{"compound": "Hf-doped SrTiO3 perovskite (1 Hf replacing Ti per 4 f.u.)", "system": "(111) film clamped to the lattice of SrRuO3, space group P1, pseudocubic axes a ≤ b ≤ c, single domain at 0 K and fixed strain", "method": "r2SCAN+rVV10 with PBEsol's Born charges and ε∞", "remark": "this method missed its lab check; for one orientation of the dopants; seems to include a switch that may be irreversible; the cell is polar, so this may be a frozen ferroelectric's response; r2SCAN+rVV10 missed a lab check of how strain shifts anatase's soft mode; omits the quantum motion that keeps real SrTiO3 non-polar", "P_ind normal to the film (E = 1 MV/cm, softer sense) [μC/cm²]": 14.65, "out-of-plane energy storage density at 1 MV/cm (softer polarity) [J/cm³]": 3.62}
{"compound": "rutile-structured TiO2 with 1 aluminum substituted for titanium and 1 interstitially incorporated hydrogen per 8 formula units", "system": "most stable arrangement found, (001)-oriented film, -2% in-plane biaxial strain, P1 symmetry, axes of the ideal rutile cell, a ≤ b, monodomain, clamped-cell response at 0 K", "method": "DFT (PBEsol)", "remark": "the same calculation in r2SCAN+rVV10 missed its lab check; r2SCAN+rVV10 missed a lab check of how strain shifts anatase's soft mode; undoped rutile TiO2 comes out much too soft", "P_ind normal to the film (E = 1 MV/cm, softer sense) [μC/cm²]": 11.33, "out-of-plane energy storage density at 1 MV/cm (softer polarity) [J/cm³]": 5.45}
{"compound": "perovskite SrTiO3 with 3 Ba for Sr in 4 formula units", "system": "lowest arrangement found, (001) film at -3% biaxial strain, space group P4mm, pseudocubic axes a ≤ b, single domain at 0 K and fixed strain", "method": "DFT (LDA)", "remark": "the same calculation in r2SCAN+rVV10 missed its lab check; for one orientation of the dopants; the cell is polar, so this may be a frozen ferroelectric's response; r2SCAN+rVV10 missed a lab check of how strain shifts anatase's soft mode; omits the quantum motion that keeps real SrTiO3 non-polar", "P_ind normal to the film (E = 1 MV/cm, softer sense) [μC/cm²]": 2.14, "out-of-plane energy storage density at 1 MV/cm (softer polarity) [J/cm³]": 1.07}
{"compound": "rutile TiO2 with 2 Al for Ti and 1 O vacancy in 8 formula units", "system": "lowest arrangement found, (110) film clamped to the lattice of MoO2, space group P1, the ideal rutile cell's axes a ≤ b, single domain at 0 K and fixed strain", "method": "r2SCAN+rVV10 with PBEsol's Born charges and ε∞", "remark": "this method missed its lab check; the cell is polar, so this may be a frozen ferroelectric's response; r2SCAN+rVV10 missed a lab check of how strain shifts anatase's soft mode; undoped rutile TiO2 comes out much too soft", "P_ind normal to the film (E = 1 MV/cm, softer sense) [μC/cm²]": 7.05, "out-of-plane energy storage density at 1 MV/cm (softer polarity) [J/cm³]": 3.72}
{"compound": "perovskite polymorph of BaTiO3", "system": "(110) film clamped to the lattice of SrRuO3, space group Amm2, pseudocubic axes a ≤ b, single domain at 0 K and fixed strain", "method": "r2SCAN+rVV10 with PBEsol's Born charges and ε∞", "remark": "this method missed its lab check; the cell is polar, so this may be a frozen ferroelectric's response; r2SCAN+rVV10 missed a lab check of how strain shifts anatase's soft mode", "P_ind normal to the film (E = 1 MV/cm, softer sense) [μC/cm²]": 3.29, "out-of-plane energy storage density at 1 MV/cm (softer polarity) [J/cm³]": 1.67}
{"compound": "rutile TiO2 with 2 Al for Ti and 1 O vacancy in 8 formula units", "system": "lowest arrangement found, (101) film at +2% biaxial strain, space group P1, the ideal rutile cell's axes, single domain at 0 K and fixed strain", "method": "DFT (PBEsol)", "remark": "the same calculation in r2SCAN+rVV10 missed its lab check; the cell is polar, so this may be a frozen ferroelectric's response; r2SCAN+rVV10 missed a lab check of how strain shifts anatase's soft mode; undoped rutile TiO2 comes out much too soft", "P_ind normal to the film (E = 1 MV/cm, softer sense) [μC/cm²]": 6.54, "out-of-plane energy storage density at 1 MV/cm (softer polarity) [J/cm³]": 3.27}
{"compound": "perovskite polymorph of BaTiO3", "system": "(111) film at 0% biaxial strain, space group Cm, pseudocubic axes a ≤ b ≤ c, single domain at 0 K and fixed strain", "method": "DFT (PBEsol)", "remark": "the same calculation in r2SCAN+rVV10 missed its lab check; functionals give different space groups; the cell is polar, so this may be a frozen ferroelectric's response; r2SCAN+rVV10 missed a lab check of how strain shifts anatase's soft mode", "P_ind normal to the film (E = 1 MV/cm, softer sense) [μC/cm²]": 7.10, "out-of-plane energy storage density at 1 MV/cm (softer polarity) [J/cm³]": 3.90}
{"compound": "rutile TiO2 with 1 Mg_Ti and 1 V_O per 8-f.u. cell", "system": "most stable configuration found, (001)-oriented film, -2% in-plane biaxial strain, Cm symmetry, axes of the ideal rutile cell, a ≤ b, monodomain, fixed strain, 0 K", "method": "DFT (PBEsol)", "remark": "the same calculation in r2SCAN+rVV10 missed its lab check; the cell is polar, so this may be a frozen ferroelectric's response; r2SCAN+rVV10 missed a lab check of how strain shifts anatase's soft mode; undoped rutile TiO2 comes out much too soft", "P_ind normal to the film (E = 1 MV/cm, softer sense) [μC/cm²]": 9.31, "out-of-plane energy storage density at 1 MV/cm (softer polarity) [J/cm³]": 4.55}
{"compound": "rutile TiO2 with 2 Al_Ti and 1 V_O per 8-f.u. cell", "system": "lowest arrangement found, (101) film strained 50% of the way to the lattice of SnO2, space group P1, the ideal rutile cell's axes, single domain at 0 K and fixed strain", "method": "r2SCAN+rVV10 with PBEsol's Born charges and ε∞", "remark": "this method missed its lab check; the cell is polar, so this may be a frozen ferroelectric's response; r2SCAN+rVV10 missed a lab check of how strain shifts anatase's soft mode; undoped rutile TiO2 comes out much too soft", "P_ind normal to the film (E = 1 MV/cm, softer sense) [μC/cm²]": 5.81, "out-of-plane energy storage density at 1 MV/cm (softer polarity) [J/cm³]": 2.89}
{"compound": "SrTiO3 (perovskite, 4 f.u. cell, 1 La in place of Sr, 1 Al in place of Ti)", "system": "+3% biaxially strained (001) film, most favorable arrangement found, P1 structure, a ≤ b in the pseudocubic setting, single-domain fixed-strain response at 0 K", "method": "DFT (PBEsol)", "remark": "the same calculation in r2SCAN+rVV10 missed its lab check; for one orientation of the dopants; the cell is polar, so this may be a frozen ferroelectric's response; r2SCAN+rVV10 missed a lab check of how strain shifts anatase's soft mode; omits the quantum motion that keeps real SrTiO3 non-polar", "P_ind normal to the film (E = 1 MV/cm, softer sense) [μC/cm²]": 4.31, "out-of-plane energy storage density at 1 MV/cm (softer polarity) [J/cm³]": 2.18}
{"compound": "rutile TiO2 with 1 Mg_Ti and 1 V_O per 8-f.u. cell", "system": "most stable structure found, P1 symmetry, monodomain (110) film epitaxially constrained to SnO2, axes referred to ideal rutile with a ≤ b, evaluated at fixed strain and 0 K", "method": "r2SCAN+rVV10 with PBEsol's Born charges and ε∞", "remark": "this method missed its lab check; for one orientation of the dopants; the cell is polar, so this may be a frozen ferroelectric's response; r2SCAN+rVV10 missed a lab check of how strain shifts anatase's soft mode; undoped rutile TiO2 comes out much too soft", "P_ind normal to the film (E = 1 MV/cm, softer sense) [μC/cm²]": 2.81, "out-of-plane energy storage density at 1 MV/cm (softer polarity) [J/cm³]": 1.41}
{"compound": "rutile TiO2 with 1 Ti replaced by Sn in a supercell of 8 formula units", "system": "fully strained epitaxial (101) film on MoO2, P1 phase, ideal rutile axes, monodomain, T = 0 K, fixed strain", "method": "r2SCAN+rVV10 with PBEsol's Born charges and ε∞", "remark": "this method missed its lab check; for one orientation of the dopants; the cell is polar, so this may be a frozen ferroelectric's response; r2SCAN+rVV10 missed a lab check of how strain shifts anatase's soft mode; undoped rutile TiO2 comes out much too soft", "P_ind normal to the film (E = 1 MV/cm, softer sense) [μC/cm²]": 10.79, "out-of-plane energy storage density at 1 MV/cm (softer polarity) [J/cm³]": 5.42}
{"compound": "rutile TiO2 with 1 Ti replaced by Sn in a supercell of 8 formula units", "system": "(110) film clamped to the lattice of IrO2, space group P1, the ideal rutile cell's axes a ≤ b, single domain at 0 K and fixed strain", "method": "r2SCAN+rVV10 with PBEsol's Born charges and ε∞", "remark": "this method missed its lab check; seems to include a switch that may be irreversible; the cell is polar, so this may be a frozen ferroelectric's response; r2SCAN+rVV10 missed a lab check of how strain shifts anatase's soft mode; undoped rutile TiO2 comes out much too soft", "P_ind normal to the film (E = 1 MV/cm, softer sense) [μC/cm²]": 31.35, "out-of-plane energy storage density at 1 MV/cm (softer polarity) [J/cm³]": 11.15}
{"compound": "perovskite CaTiO3", "system": "(111) film clamped to the lattice of SrRuO3, space group Pc, pseudocubic axes a ≤ b ≤ c, single domain at 0 K and fixed strain", "method": "DFT (LDA)", "remark": "the same calculation in r2SCAN+rVV10 missed its lab check; seems to include a switch that may be irreversible; the cell is polar, so this may be a frozen ferroelectric's response; r2SCAN+rVV10 missed a lab check of how strain shifts anatase's soft mode; r2SCAN+rVV10 overestimates undoped CaTiO3's permittivity", "P_ind normal to the film (E = 1 MV/cm, softer sense) [μC/cm²]": 22.20, "out-of-plane energy storage density at 1 MV/cm (softer polarity) [J/cm³]": 9.67}
{"compound": "rutile-type TiO2 with 1 Al on the Ti sublattice and 1 F on the O sublattice per 8-formula-unit cell", "system": "most stable structure found, P1 symmetry, monodomain (110) film epitaxially constrained to MoO2, axes referred to ideal rutile with a ≤ b, evaluated at fixed strain and 0 K", "method": "r2SCAN+rVV10 with PBEsol's Born charges and ε∞", "remark": "this method missed its lab check; the cell is polar, so this may be a frozen ferroelectric's response; r2SCAN+rVV10 missed a lab check of how strain shifts anatase's soft mode; undoped rutile TiO2 comes out much too soft", "P_ind normal to the film (E = 1 MV/cm, softer sense) [μC/cm²]": 4.28, "out-of-plane energy storage density at 1 MV/cm (softer polarity) [J/cm³]": 2.17}
{"compound": "rutile TiO2 with 2 Al for Ti and 1 O vacancy in 8 formula units", "system": "lowest arrangement found, (101) film clamped to the lattice of RuO2, space group P1, the ideal rutile cell's axes, single domain at 0 K and fixed strain", "method": "DFT (PBEsol)", "remark": "the same calculation in r2SCAN+rVV10 missed its lab check; r2SCAN+rVV10 missed a lab check of how strain shifts anatase's soft mode; undoped rutile TiO2 comes out much too soft", "P_ind normal to the film (E = 1 MV/cm, softer sense) [μC/cm²]": 5.99, "out-of-plane energy storage density at 1 MV/cm (softer polarity) [J/cm³]": 2.99}
{"compound": "rutile TiO2 with 2 Al_Ti and 1 V_O per 16-f.u. cell", "system": "lowest-energy ordering sampled, (100) thin film, biaxial misfit strain of +2%, P1 structure, undistorted rutile axes, clamped single domain at 0 K", "method": "DFT (LDA)", "remark": "the same calculation in r2SCAN+rVV10 missed its lab check; the rutile cell can't hold a distortion that may lower it; the cell is polar, so this may be a frozen ferroelectric's response; r2SCAN+rVV10 missed a lab check of how strain shifts anatase's soft mode; undoped rutile TiO2 comes out much too soft", "P_ind normal to the film (E = 1 MV/cm, softer sense) [μC/cm²]": 6.73, "out-of-plane energy storage density at 1 MV/cm (softer polarity) [J/cm³]": 3.39}
{"compound": "rutile TiO2 with 2 Ga_Ti and 1 V_O per 8-f.u. cell", "system": "most stable configuration found, (001)-oriented film, -2% in-plane biaxial strain, Cm symmetry, axes of the ideal rutile cell, a ≤ b, monodomain, fixed strain, 0 K", "method": "DFT (LDA)", "remark": "the same calculation in r2SCAN+rVV10 missed its lab check; functionals disagree on whether it's polar; r2SCAN+rVV10 missed a lab check of how strain shifts anatase's soft mode; undoped rutile TiO2 comes out much too soft", "P_ind normal to the film (E = 1 MV/cm, softer sense) [μC/cm²]": 4.57, "out-of-plane energy storage density at 1 MV/cm (softer polarity) [J/cm³]": 2.29}
{"compound": "Zr-doped SrTiO3 perovskite (1 Zr replacing Ti per 4 f.u.)", "system": "epitaxial (001) film, -1% misfit strain, single-domain P1 phase, pseudocubic frame with a ≤ b, at 0 K and constant strain", "method": "r2SCAN+rVV10 with PBEsol's Born charges and ε∞", "remark": "this method missed its lab check; for one orientation of the dopants; the cell is polar, so this may be a frozen ferroelectric's response; r2SCAN+rVV10 missed a lab check of how strain shifts anatase's soft mode; omits the quantum motion that keeps real SrTiO3 non-polar", "P_ind normal to the film (E = 1 MV/cm, softer sense) [μC/cm²]": 3.91, "out-of-plane energy storage density at 1 MV/cm (softer polarity) [J/cm³]": 2.00}
{"compound": "8-formula-unit anatase TiO2 supercell with 1 Zr substituted for Ti", "system": "(101) epilayer, in-plane biaxial strain 0%, space group P-42m, anatase prototype axes, monodomain, strain clamped, T = 0 K", "method": "DFT (LDA)", "remark": "the same calculation in r2SCAN+rVV10 missed its lab check; r2SCAN+rVV10 missed a lab check of how strain shifts anatase's soft mode", "P_ind normal to the film (E = 1 MV/cm, softer sense) [μC/cm²]": 5.02, "out-of-plane energy storage density at 1 MV/cm (softer polarity) [J/cm³]": 2.48}
{"compound": "rock-salt-structured MgO with Mg-site Be substitution (4 in 16 f.u.)", "system": "one quasi-random cell, (111) film clamped to the lattice of VN, space group P1, pseudocubic axes a ≤ b ≤ c, single domain at 0 K and fixed strain", "method": "DFT (LDA)", "remark": "not checked against measurements; for one orientation of the dopants; r2SCAN+rVV10 missed a lab check of how strain shifts anatase's soft mode; r2SCAN+rVV10 misses the rise in permittivity seen in real (Be,Mg)O films", "P_ind normal to the film (E = 1 MV/cm, softer sense) [μC/cm²]": 0.83, "out-of-plane energy storage density at 1 MV/cm (softer polarity) [J/cm³]": 0.42}
{"compound": "rock-salt MgO with 1 Be for Mg in 16 formula units", "system": "(001) film at -1% biaxial strain, space group Cm, pseudocubic axes a ≤ b, single domain at 0 K and fixed strain", "method": "r2SCAN+rVV10 with PBEsol's Born charges and ε∞", "remark": "not checked against measurements; r2SCAN+rVV10 missed a lab check of how strain shifts anatase's soft mode; r2SCAN+rVV10 misses the rise in permittivity seen in real (Be,Mg)O films", "P_ind normal to the film (E = 1 MV/cm, softer sense) [μC/cm²]": 0.86, "out-of-plane energy storage density at 1 MV/cm (softer polarity) [J/cm³]": 0.43}
{"compound": "rock-salt MgO with 1 Be for Mg in 16 formula units", "system": "(001) film clamped to the lattice of NbN, space group Cm, pseudocubic axes a ≤ b, single domain at 0 K and fixed strain", "method": "DFT (LDA)", "remark": "not checked against measurements; r2SCAN+rVV10 missed a lab check of how strain shifts anatase's soft mode; r2SCAN+rVV10 misses the rise in permittivity seen in real (Be,Mg)O films", "P_ind normal to the film (E = 1 MV/cm, softer sense) [μC/cm²]": 0.61, "out-of-plane energy storage density at 1 MV/cm (softer polarity) [J/cm³]": 0.31}
{"compound": "Ca-doped SrTiO3 perovskite (4 Ca replacing Sr per 8 f.u.)", "system": "one quasi-random cell, (110) film at -2% biaxial strain, space group Pm, pseudocubic axes a ≤ b, single domain at 0 K and fixed strain", "method": "r2SCAN+rVV10 with PBEsol's Born charges and ε∞", "remark": "this method missed its lab check; the perovskite cell's tilts and polarity may come from its cation order; for one orientation of the dopants; the cell is polar, so this may be a frozen ferroelectric's response; r2SCAN+rVV10 missed a lab check of how strain shifts anatase's soft mode; omits the quantum motion that keeps real SrTiO3 non-polar", "P_ind normal to the film (E = 1 MV/cm, softer sense) [μC/cm²]": 11.24, "out-of-plane energy storage density at 1 MV/cm (softer polarity) [J/cm³]": 6.04}
{"compound": "SrTiO3 (perovskite, 4 f.u. cell, 1 La in place of Sr, 1 Al in place of Ti)", "system": "lowest arrangement found, (001) film clamped to the lattice of SrRuO3, space group P1, pseudocubic axes a ≤ b, single domain at 0 K and fixed strain", "method": "DFT (PBEsol)", "remark": "the same calculation in r2SCAN+rVV10 missed its lab check; for one orientation of the dopants; the cell is polar, so this may be a frozen ferroelectric's response; r2SCAN+rVV10 missed a lab check of how strain shifts anatase's soft mode; omits the quantum motion that keeps real SrTiO3 non-polar", "P_ind normal to the film (E = 1 MV/cm, softer sense) [μC/cm²]": 5.58, "out-of-plane energy storage density at 1 MV/cm (softer polarity) [J/cm³]": 2.78}
{"compound": "rutile TiO2 with 2 Y_Ti and 1 V_O per 8-f.u. cell", "system": "most stable arrangement found, (110)-oriented film, -2% in-plane biaxial strain, P1 symmetry, axes of the ideal rutile cell, a ≤ b, monodomain, clamped-cell response at 0 K", "method": "r2SCAN+rVV10 with PBEsol's Born charges and ε∞", "remark": "this method missed its lab check; for one orientation of the dopants; the cell is polar, so this may be a frozen ferroelectric's response; r2SCAN+rVV10 missed a lab check of how strain shifts anatase's soft mode; undoped rutile TiO2 comes out much too soft", "P_ind normal to the film (E = 1 MV/cm, softer sense) [μC/cm²]": 1.23, "out-of-plane energy storage density at 1 MV/cm (softer polarity) [J/cm³]": 0.62}
{"compound": "rutile-structured TiO2 with 1 aluminum substituted for titanium and 1 interstitially incorporated hydrogen per 8 formula units", "system": "most stable structure found, P1 symmetry, monodomain (110) film epitaxially constrained to MoO2, axes referred to ideal rutile with a ≤ b, evaluated at fixed strain and 0 K", "method": "DFT (PBEsol)", "remark": "the same calculation in r2SCAN+rVV10 missed its lab check; r2SCAN+rVV10 missed a lab check of how strain shifts anatase's soft mode; undoped rutile TiO2 comes out much too soft", "P_ind normal to the film (E = 1 MV/cm, softer sense) [μC/cm²]": 5.25, "out-of-plane energy storage density at 1 MV/cm (softer polarity) [J/cm³]": 2.72}
{"compound": "Ba-doped SrTiO3 perovskite (4 Ba replacing Sr per 8 f.u.)", "system": "one quasi-random cell, (001) film clamped to the lattice of LaNiO3, space group P42mc, pseudocubic axes a ≤ b, single domain at 0 K and fixed strain", "method": "DFT (LDA)", "remark": "the same calculation in r2SCAN+rVV10 missed its lab check; functionals give different forms of the perovskite cell; for one orientation of the dopants; the cell is polar, so this may be a frozen ferroelectric's response; r2SCAN+rVV10 missed a lab check of how strain shifts anatase's soft mode; omits the quantum motion that keeps real SrTiO3 non-polar", "P_ind normal to the film (E = 1 MV/cm, softer sense) [μC/cm²]": 1.84, "out-of-plane energy storage density at 1 MV/cm (softer polarity) [J/cm³]": 0.93}
{"compound": "rutile TiO2 with 2 Al_Ti and 1 V_O per 8-f.u. cell", "system": "lowest arrangement found, (110) film strained 50% of the way to the lattice of IrO2, space group Cm, the ideal rutile cell's axes a ≤ b, single domain at 0 K and fixed strain", "method": "DFT (LDA)", "remark": "the same calculation in r2SCAN+rVV10 missed its lab check; r2SCAN+rVV10 missed a lab check of how strain shifts anatase's soft mode; undoped rutile TiO2 comes out much too soft", "P_ind normal to the film (E = 1 MV/cm, softer sense) [μC/cm²]": 3.31, "out-of-plane energy storage density at 1 MV/cm (softer polarity) [J/cm³]": 1.71}
{"compound": "rutile TiO2 with 2 Al for Ti and 1 O vacancy in 16 formula units", "system": "lowest arrangement found, (110) film strained 50% of the way to the lattice of IrO2, space group Cm, the ideal rutile cell's axes a ≤ b, single domain at 0 K and fixed strain", "method": "r2SCAN+rVV10 with PBEsol's Born charges and ε∞", "remark": "this method missed its lab check; the rutile cell can't hold a distortion that may lower it; for one orientation of the dopants; the cell is polar, so this may be a frozen ferroelectric's response; r2SCAN+rVV10 missed a lab check of how strain shifts anatase's soft mode; undoped rutile TiO2 comes out much too soft", "P_ind normal to the film (E = 1 MV/cm, softer sense) [μC/cm²]": 6.37, "out-of-plane energy storage density at 1 MV/cm (softer polarity) [J/cm³]": 3.19}
{"compound": "rutile-structured TiO2 with 1 aluminum substituted for titanium and 1 interstitially incorporated hydrogen per 8 formula units", "system": "most stable structure found, P1 symmetry, monodomain (110) film epitaxially constrained to SnO2, axes referred to ideal rutile with a ≤ b, evaluated at fixed strain and 0 K", "method": "DFT (PBEsol)", "remark": "the same calculation in r2SCAN+rVV10 missed its lab check; the cell is polar, so this may be a frozen ferroelectric's response; r2SCAN+rVV10 missed a lab check of how strain shifts anatase's soft mode; undoped rutile TiO2 comes out much too soft", "P_ind normal to the film (E = 1 MV/cm, softer sense) [μC/cm²]": 5.88, "out-of-plane energy storage density at 1 MV/cm (softer polarity) [J/cm³]": 2.93}
{"compound": "rutile TiO2 codoped with 1 Al_Ti and 1 Ta_Ti per 8 f.u.", "system": "lowest-energy config. found, (101) film strained to match MoO2, s.g. P1, ideal rutile axes, monodomain, 0 K, const. strain", "method": "DFT (PBEsol)", "remark": "the same calculation in r2SCAN+rVV10 missed its lab check; for one orientation of the dopants; r2SCAN+rVV10 missed a lab check of how strain shifts anatase's soft mode; undoped rutile TiO2 comes out much too soft", "P_ind normal to the film (E = 1 MV/cm, softer sense) [μC/cm²]": 9.37, "out-of-plane energy storage density at 1 MV/cm (softer polarity) [J/cm³]": 4.32}